First-principles data

Task: estimate the RPBE result for Ta at the symmetric [11̄00] tilt grain boundary with (112̄3) boundary plane in hcp Ru (areal solute density 1/0.83 nm⁻²) (remark: the same calculation in r2SCAN missed its lab check).
Answer: segregation energy from a substitutional site in bulk Ru (negative if bound) (most stable site) -0.80 eV